Computed values

## surface step SiCH3* + H* → CH4* + Si* over Si-terminated Mo5Si3(110)
rev-vdW-DF2 results
remark: not checked against measurements
reaction energy with each species adsorbed separately: 0.83 eV

## bixbyite indium oxide [Ia-3, No. 206], cadmium-on-indium substitution, charge 0, spin 1/2, on the In site with 6 O at a mean 2.19 Å, about C2 symmetry, nucleus: In with 6 O at 2.17 to 2.19 Å, 2.19 Å from the atom with the most spin, mean of 2 alike
PBEsol on HSE06 geometries results
quadrupolar coupling constant CQ of ¹¹⁵In: 152 MHz
spin-up minus spin-down electron count in the atom's Voronoi cell: 0.000 electrons

## indium gallium oxide (amorphous, 3 In per 1 Ga), O atom (bonded to 3 In and 1 Ga at 1.87 to 2.17 Å), defect-free, quenched sample 5
HSE06 on r2SCAN geometries results
remark: such values missed their lab check; a learned potential made the glass
NQCC C_Q for ¹⁷O: 1.94 MHz

## orthorhombic (Pca2_1) Hf0.5Zr0.5O2(001) ferroelectric capacitor with Ta-terminated TaN(111) electrodes at zero bias, 8 cation planes thick, ordered alloy, rock-salt TaN strained to fit the film, abrupt single-domain model, polarization counted from cubic fluorite, with 1/2 O removed and 1/2 F added for each outermost cation at its top interface, polarized toward the top interface
PBEsol on r2SCAN+rVV10 geometries results
remark: the same calculation in HSE06 missed its lab check; an electrode reconstructed
φBn at the interface where P points from the electrode into the film: 0.68 eV
electron Schottky barrier height with polarization pointing toward the interface: 1.32 eV
hole barrier height for polarization directed away from the interface: 3.36 eV
p-type Schottky barrier with polarisation pointing towards the interface: 2.73 eV

## ruthenium [P6_3/mmc, No. 194], Al_Ru–S_Ru defect pair, 96-site supercell
RPBE on rescaled r2SCAN geometries results
remark: the same calculation in r2SCAN missed its lab check on indium's pairs in Cu and Ag; the interaction reaches far, so further shells and periodic images may matter
Eb of the most stable configuration found (Eb > 0 for attraction): 0.297 eV

## gaseous As(OMe)3, name: trimethoxyarsine
binary-encounter-Bethe (BEB) theory on G0W0 levels//ωB97X-D3(BJ) results
remark: not checked against measurements
Maxwellian EII rate coefficient at kT_e = 2 eV: 3.2e-16 m³/s
Maxwellian EII rate coefficient at kT_e = 3 eV: 2.9e-15 m³/s
Maxwellian EII rate coefficient at kT_e = 5 eV: 2e-14 m³/s
Maxwellian EII rate coefficient at kT_e = 10 eV: 1.1e-13 m³/s

## AlH(CH3)2Cl* + Cu* ⟶ Al(CH3)2Cl* + CuH* on the mixed Al-Cu termination of the θ phase of CuAl2, (101) face
harmonic transition-state theory on optB88-vdW//rev-vdW-DF2 results
remark: the same calculation in rev-vdW-DF2 missed its lab check on barriers; the saddle has no imaginary mode on a rigid slab
log10 of the reverse rate constant in s⁻¹ at 300 °C, per site at unit coverages: 9.4

## In-Ga-Zn oxide (amorphous, 10:1:1 metal atomic ratio), In atom (bonded to 5 O at 2.08 to 2.19 Å), defect-free, quenched sample 5
r²SCAN results
remark: such values missed their lab check, which had only other elements; a learned potential made the glass
¹¹⁵In C_Q: 230 MHz
quadrupolar asymmetry parameter ηQ: 0.56

## TiSi2 [Fddd], Y migration by the vacancy mechanism, on Ti's site, paired with a vacancy of Ti, axes a < b < c
PBEsol on r2SCAN geometries results
remark: not checked against measurements
solute–vacancy binding energy (positive = attractive): 0.19 eV

## gas-phase dissociation SbH2(OtBu) → SbH2 + OtBu
ωB97M-V//ωB97X-D3(BJ) results
remark: not checked against measurements
dissociation energy at 0 K: 2.69 eV

## amorphous In-Ga-Zn oxide (In:Ga:Zn = 3:1:1), Zn atom (neighbours O at 1.94, 2.01 and 2.05 Å; H at 1.64 Å; nearest metal In at 3.10 Å; 1.64 Å from the defect) at an O vacancy with one H 4.0 Å away (charge -1; as H on metal; the missing O was bonded to 2 In and 2 Zn; the metals nearest to the vacant site are Ga at 1.6 Å, In at 1.6 Å, Zn at 2.1 Å, Ga at 3.2 Å and Zn at 3.4 Å)
LAK ΔSCF on r2SCAN geometries results
remark: not checked against measurements; a learned potential made the glass; it may ionize in a larger cell; metals trap two of the electrons, and in HSE06 such forms are almost never as stable as charge +1; without the cell's charged background, about 0.2 eV higher per unit of positive charge
ΔBE(Zn 2p) relative to the Zn mean in the defect-free film: -0.22 eV

## V_O+H complex in a-InTiO with In:Ti = 5:1, Fermi level at the conduction band minimum, against ½O2 and ½H2
HSE06 results
remark: a learned potential made the glass; not checked against measurements; single trapped electrons weren't searched, and may be lower in hybrids; some of its traps are shallow in r2SCAN, and may ionise in a larger cell; at some sites another trap is over 1 eV lower
formation energy spread (1σ) over sites at charge -1: 0.76 eV

## tantalum nitride [P-6m2, No. 187], palladium hopping between interstitial positions
PBEsol on r2SCAN geometries results
remark: not checked against measurements
in-plane migration barrier, (001) plane: 2.12 eV
Em (3D), upper bound: 3.85 eV
highest saddle-point energy along the Pd diffusion path relative to bulk Pd: 14.10 eV
ΔE (true interstitial − most stable form, on a host atom's site): 0.03 eV
Em for the direct interstitial mechanism, solute never residing on a host site: 2.77 eV

## alpha-cristobalite SiO2 (101) surface carrying 4.9 × 10¹⁴ single silanols/cm², band of the torsion of OH bonded to Si (one mode per cell) at the reacting site before the step O-HfI3* + H → O-HfI2* + HI (earlier: HfI4 binds at O-H and loses I as HI), 1.6 nm² cell
GGA-PBEsol results
remark: not checked against measurements
out-of-plane IR intensity per cell: 0.2 km/mol

## a-Ga2O3, O atom (bonded to 3 Ga; 2.72 Å from the defect) at an O vacancy (charge 0; the missing O was bonded to 3 Ga; nearest metals Ga at 1.4 Å, Ga at 1.8 Å, Ga at 2.2 Å, Ga at 2.8 Å and Ga at 3.0 Å)
HSE06 on r2SCAN geometries results
remark: such values missed their lab check; a learned potential made the glass
NQCC C_Q for ¹⁷O: 5.23 MHz

## bare α-Al2O3(0001), band of the C-H stretch of CH3 bonded to Si (the lower in wavenumber of 2 such; one mode per cell) at the reacting site after the step SiMe3Cl → SiMe3* + Cl*, 1.4 nm² cell
r2SCAN+rVV10 results
remark: not checked against measurements; other bonds also changed, which the equation doesn't show; the product may have lower forms
out-of-plane IR intensity per cell: 21 km/mol

## bare Al(111), ordered monolayer of the phosphonic acid C8H19O3P (R-PO(OH)2 → RPO3H* + ½ H2, R = octyl), 4.84 molecules per nm², 1 per cell
rev-vdW-DF2 results
remark: this kind of calculation missed its lab check; such changes were mostly too negative; a thicker slab binds a little more weakly
ΔΦ: -2.09 eV

## near-interfacial N_i defect in an a-SiO2/a-InGaZnO4 stack, 1.8 Å into the amorphous InGaZnO4 from interface 2, bonded to 1 Ga + 2 O at charge +3, bonded to 1 In + 1 O + 1 Si + 1 Zn at charge -1
r²SCAN results
remark: one site in one model; the glass itself may hold the carrier; not converged with the cell's size; the same calculation in HSE06 missed its lab check
ε(+3/+2) − E_VBM, a-InGaZnO4: 0.36 eV
ε(+2/+1) − E_VBM, a-InGaZnO4: 0.59 eV

## wurtzite gallium nitride, defect pair of an aluminum-on-gallium substitution and a manganese-on-gallium substitution, charge +1, spin 3/2, about C1 symmetry, nucleus: Ga with 4 N at 1.93 to 2.00 Å, 3.19 Å from the atom with the most spin
r2SCAN on HSE06 geometries results
remark: the isotropic part lacks core polarization; in a test radical the isotropic part was over 25% off the all-electron value
Fermi contact term for ⁶⁹Ga: 26.7 MHz
axial hyperfine coupling constant b of ⁶⁹Ga (with A∥ = a + 2b): 1.72 MHz

## parallel MgBr2-on-HfSe2 heterobilayer sliding from the AbC AbC to the AbC BcA configuration, sites lettered from the bottom, anions in capitals, strained to a common lattice
r2SCAN+rVV10 results
remark: not checked against measurements
in-plane lattice parameter a: 3.774 angstrom
HfSe2 layer strain (biaxial): 0.68 %
MgBr2 layer strain (biaxial): -1.23 %
change in the electrostatic potential offset (upper vacuum plateau minus lower): -42.7 mV
2D ferroelectric polarization (half the magnitude of the out-of-plane dipole change per area on switching): 0.189 pC/m
interlayer binding energy per unit area in AbC AbC stacking: 13.64 meV/Å²

## OH on Se's site in free-standing monolayer GeSe (puckered)
rev-vdW-DF2 results
remark: a lower bound, as the guest's own compounds aren't counted; not checked against measurements
formation energy for q = 0, Ge-rich, with μ_O set by O2 gas and μ_H by H2 gas: -1.05 eV
formation energy for q = 0, Se-rich, with μ_O set by O2 gas and μ_H by H2 gas: -0.76 eV

## amorphous In-Ga oxide (In:Ga = 1:2), In atom (with a share of the trapped electrons; neighbours O at 2.20, 2.26, 2.35, 2.48 and 2.64 Å; nearest metal In at 3.08 Å; 2.53 Å from the defect) at interstitial H (charge -1; as a hydroxyl; nearest metals Ga at 2.3 Å, Ga at 2.5 Å, In at 2.5 Å, Ga at 2.9 Å and In at 3.0 Å)
HSE06 on r2SCAN geometries results
remark: such values missed their lab check, which had only other elements; a learned potential made the glass; metals trap two of the electrons, and in HSE06 such forms are almost never as stable as charge +1; includes a lasting rearrangement of the glass
¹¹⁵In C_Q: -345 MHz
quadrupolar asymmetry parameter ηQ: 0.52

## 4H-silicon carbide [P6_3mc, No. 186], silver at an interstitial site, 4H polytype, charge 0, spin 1/2, about Cs symmetry, nucleus: Ag with 5 C at 2.00 to 2.44 Å and 5 Si at 2.15 to 2.46 Å, part of the defect, 2.15 Å from the atom with the most spin
DD-PBE0 on HSE06 geometries results
remark: this charge is never the stable one
spin-up minus spin-down electron count in the atom's Voronoi cell: 0.017 electrons

## clean (001)-oriented monoclinic HfO2 surface, surface Hf atom (bonded to 5 O, and to Cl of the adsorbate; 0.8 Å below the adsorbate-free surface's top heavy atom; one of 2 alike) beside intact adsorbed TiCl4, coverage 0.95 per nm²
r2SCAN+rVV10 results
remark: the surface is metastable, as it has a lower form; at best metastable, as a reacted form is lower
minimum Hf–O bond length: 1.99 angstrom
maximum Hf–O bond length: 2.26 angstrom
d(Hf–Cl_ads): 2.71 angstrom

## transition state of the gas-phase protolysis Si(CH3)(N(CH3)2)(OCH3)2 + CH3OH → Si(N(CH3)2)(OCH3)3 + CH4, singlet path
ωB97X-D3(BJ) results
magnitude of the imaginary wavenumber: 1268 1/cm
length of the additional Si-H bond between the two reactants: 1.87 angstrom
bond order (Mayer) of the additional Si···H bonding interaction between the reactants: 0.14
net Hirshfeld charge on the first reactant moiety: -0.05 e

## initially bare Si(111), with adatoms and rest atoms (2×2), after adsorbing 2.6 Cl per nm², 1.53 nm² cell
r2SCAN+rVV10 results
remark: a rebuilt layer, which a real surface needn't reach
mean net atomic charge (Bader) of added Cl with 1 Si neighbours: -0.77 e
r(Cl-Si), average bond length for added Cl atoms bonded to 1 Si: 2.076 angstrom

## HZO [Pc, No. 7], defect pair of a gallium-on-hafnium substitution and an yttrium-on-zirconium substitution, polar orthorhombic phase, Hf and Zr in alternate (001) planes, charge -1, spin 1/2, about C1 symmetry, nucleus: Hf with 7 O at 2.03 to 2.28 Å, 4.58 Å from the atom with the most spin
PBEsol on HSE06 geometries results
remark: this charge is never the stable one
spin-up minus spin-down electron count in the atom's Voronoi cell: 0.001 electrons

## gas-phase dissociative electron attachment e⁻ + PdCl2(tmeda) → PdCl2⁻ + tmeda, tmeda: tetramethylethylenediamine
B2GP-PLYP-D3(BJ)//ωB97X-D3(BJ) results
remark: not checked against measurements
thermodynamic threshold (T = 0 K): -0.60 eV

## the reaction Ir(acac)(CO)2* → Ir(CO)2* + acac* on Ir(111) precovered with 5.6 NH per nm², 1.61 nm² cell, acac: acetylacetonate
harmonic transition-state theory on rev-vdW-DF2 results
remark: this method missed its lab check on clean surfaces' barriers; the layer has a lower arrangement that the search missed; the barrier may be far too high, as the path may not begin at the reactant's lowest pose; the layer rearranges into a higher form than its reference, and a lower one may exist; the search may have missed a lower arrangement of the layer; DFT didn't follow the whole path; may be too fast, as any rise to the separated fragments isn't counted
base-10 logarithm of the forward reaction rate constant in s⁻¹ at 200 °C: -5.9
base-10 logarithm of the forward reaction rate constant in s⁻¹ at 300 °C: -2.5
base-10 logarithm of the forward reaction rate constant in s⁻¹ at 400 °C: -0.1
log10 of the reactive sticking coefficient at 300 °C, neglecting site blocking by the layer: -1.3

## amorphous In-Zn oxide (In:Zn = 1:3), O atom (bonded to 1 In and 3 Zn; 2.88 Å from the defect) at an O vacancy holding one H (charge +1; as H on metal; the missing O was bonded to 1 In and 3 Zn; nearest metals Zn at 1.8 Å, In at 2.1 Å, Zn at 2.5 Å, Zn at 2.6 Å and Zn at 2.9 Å)
LAK on r2SCAN geometries results
remark: such values missed their lab check; a learned potential made the glass
NQCC C_Q for ¹⁷O: 2.33 MHz

## perovskite CaTiO3 with 2 In for Ti and 1 O vacancy in 8 formula units, lowest arrangement found, stress-free, space group P1, pseudocubic axes a ≤ b ≤ c, single domain at 0 K and fixed strain
GGA-PBEsol results
remark: the same calculation in r2SCAN+rVV10 missed its lab check; the cell is polar, so this may be a frozen ferroelectric's response; r2SCAN+rVV10 overestimates undoped CaTiO3's permittivity
minimum eigenvalue of the total (electronic + ionic) dielectric tensor: 48.4
intermediate principal component of the diagonalized static dielectric tensor: 67.1
largest principal static dielectric constant: 71.7

## Si adatom on Fe(100)
RPBE results
remark: the same calculation in r2SCAN+rVV10 missed its lab check on barriers
adatom migration barrier for hopping in the most favourable direction: 0.949 eV
activation energy for adatom exchange with a surface atom: 0.697 eV